| formula | symmetry | system | functional | remark | result |
|---|---|---|---|---|---|
| 2H-MoS2 | P63/mmc | complex formed by phosphorus at the sulfur position and hydrogen in an interstitial position, 2H polytype, at the measured lattice, charge 0, atom: S with 3 Mo at 2.40 Å, 4.4 Å from the defect | HSE06 ΔSCF on r2SCAN geometries | such values missed their lab check, which had only other elements | S 2p XPS chemical shift relative to the defect-free host -0.08 eV |
| diamond cubic Si | - | complex formed by gallium on a lattice site and sulfur on a lattice site, charge +1, atom: S with 3 Si at 2.36 Å and 1 Ga at 2.64 Å, part of the defect | r2SCAN ΔSCF | such values missed their lab check, which had only other elements; one k-point can split like atoms by about 0.3 eV; less sure, as charge may have moved towards the hole | S 2p XPS chemical shift vs. S on the Si site (q = 0) 0.88 eV; core-hole screening contribution to the S 2p binding-energy shift with respect to substitutional S_Si with charge 0 0.24 eV |